{"formula": "HfZr7O12S4", "sg": "P21", "xc": "Boltzmann equation in r2SCAN", "wave-like tunneling fraction of the lattice thermal conductivity at room temperature from the Boltzmann transport equation with r2SCAN [%]": 12.40, "max-to-min anisotropy ratio of the phonon thermal conductivity at room temperature from r²SCAN BTE calculations": 1.91, "lattice thermal conductivity along the least conductive direction at room temperature (BTE, r2SCAN) [W m-1 K-1]": 4.17, "mean fractional phonon linewidth ⟨Γ/ω⟩ at room temperature from r²SCAN [%]": 1.6, "κl,avg at room temperature (r²SCAN) [W m-1 K-1]": 6.42}
{"formula": "magnesium orthovanadate (Mg3V2O8)", "sg": "Cmce", "case": "(131) slab", "xc": "DFT (r2SCAN)", "surface energy γ [J m⁻²]": 0.96}
{"formula": "Zn8Al16O31", "sg": "R3m", "xc": "DFT (r2SCAN)", "K0 [GPa]": 201}
{"formula": "MgNiMnF6", "sg": "Pna21", "xc": "r2SCAN+U", "K0 [GPa]": 99}
{"formula": "Ba4Zn4Sn18Ge", "sg": "I-43m", "case": "temperature: 600, bands: hse06, carriers: holes, doping: 19", "xc": "perturbation theory (r2SCAN)", "optical dielectric constant (AMSET input)": 26.5}
{"formula": "rutile MoO2", "sg": "P42/mnm", "xc": "r2SCAN+U", "K0 [GPa]": 245}
{"formula": "CdAlGe3Si3AsS", "sg": "R3m", "case": "temperature: 300", "xc": "Boltzmann equation in r2SCAN", "κl,avg at room temperature (r²SCAN) [W m-1 K-1]": 17.7, "lattice thermal conductivity along the least conductive direction at room temperature (BTE, r2SCAN) [W m-1 K-1]": 6.07, "max-to-min anisotropy ratio of the phonon thermal conductivity at room temperature from r²SCAN BTE calculations": 3.88, "average relative linewidth ⟨Γ/ω⟩ at room temperature from the r2SCAN phonon Boltzmann equation [%]": 0.67, "wave-like tunneling fraction of the lattice thermal conductivity at room temperature from the Boltzmann transport equation with r2SCAN [%]": 0.50}
{"formula": "Bi2Hg2TaO4F4", "sg": "P21/c", "xc": "r2SCAN+rVV10", "reflectivity difference ΔR between polarisations at λ = 633 nm [points]": 45}
{"formula": "pyrochlore Y2Rh2O7", "xc": "revTPSS", "heat of formation [eV per atom]": -2.10}
{"formula": "Ca2Cu9Zn8", "sg": "R-3m", "case": "(01-12) slab", "xc": "DFT (r2SCAN)", "surface energy γ [J m⁻²]": 1.31}
{"formula": "B2OS2", "sg": "Cmc21", "xc": "hybrid DFT (HSE06)", "atomic volume [A^3/atom]": 12.7}
{"formula": "Sc2TeS", "sg": "P63/mmc", "xc": "DFT (r2SCAN)", "crystallographic density Dx [g/cm³]": 4.93, "decomposition energy ΔEd (compound minus competing phases) [meV per atom]": -26, "cohesive energy [eV per atom]": 5.08, "electronic density of states at the Fermi level N(EF) [per eV per atom]": 0.31}
{"formula": "KZrBi", "sg": "P4/nmm", "xc": "DFT (r2SCAN)", "atomic volume [A^3/atom]": 33.3}
{"formula": "K2ReN3", "sg": "Cmcm", "xc": "r2SCAN+rVV10", "modulus of rigidity (G) [GPa]": 18, "elastic modulus (E) [GPa]": 46}
{"formula": "Ti7Si4N13", "sg": "R-3m", "xc": "r2SCAN, for the best-conducting or the mean polarisation", "energy of the lowest-lying plasmon mode for the most conducting or the mean polarization [eV]": 1.78}
{"formula": "MgAl2SiO6", "sg": "R3", "xc": "DFT (r2SCAN)", "total magnetic moment per atom [μB/atom]": 0.00}
{"formula": "AgCu2PSe4", "sg": "I-42m", "case": "(102) slab", "xc": "DFT (r2SCAN)", "surface energy γ [J m⁻²]": 0.36}
{"formula": "CaNd2Te8Se2", "sg": "P-4m2", "xc": "vdW-DF3-opt2", "crystallographic density Dx [g/cm³]": 6.36, "decomposition energy ΔEd (compound minus competing phases) [meV per atom]": 67, "electronic density of states at the Fermi level N(EF) [per eV per atom]": 0.26}
{"formula": "CsCl-type DyMg", "xc": "DFT (r2SCAN)", "modulus of rigidity (G) [GPa]": 22, "elastic modulus (E) [GPa]": 56}
{"formula": "Pb4Bi3", "sg": "I-43d", "xc": "HSE06, intrinsic part, bands filled at 300 K", "HSE06 SHC [ħ/e S/cm]": 1090, "SHC for spin along the spin-current direction (HSE06) [ħ/e S/cm]": 0}
{"formula": "NaCaTiTaO6", "sg": "P21", "xc": "DFT (r2SCAN)", "heat of formation [eV per atom]": -3.17}
{"formula": "InGaAl2N4", "sg": "P-4m2", "case": "temperature: 300", "xc": "hybrid DFT (HSE06)", "component of the lattice thermal conductivity tensor along c at room temperature (DFT-HSE06, BTE) [W m-1 K-1]": 51.91}
{"formula": "CdIn2SnP4", "sg": "I-4", "case": "temperature: 300", "xc": "Boltzmann equation in r2SCAN+rVV10", "r²SCAN+rVV10 κl,avg at room temperature [W m-1 K-1]": 25.2, "lattice thermal conductivity along the least conductive direction at room temperature (BTE, r2SCAN) [W m-1 K-1]": 23.93, "max-to-min anisotropy ratio of the phonon thermal conductivity at room temperature from r²SCAN BTE calculations": 1.08, "average relative linewidth ⟨Γ/ω⟩ at room temperature from the r2SCAN phonon Boltzmann equation [%]": 0.34, "wave-like tunneling fraction of the lattice thermal conductivity at room temperature from the Boltzmann transport equation with r2SCAN [%]": 0.38}
{"formula": "TlInAl2As4", "sg": "I-4", "xc": "hybrid DFT (HSE06)", "computed min. direct gap [eV]": 1.15}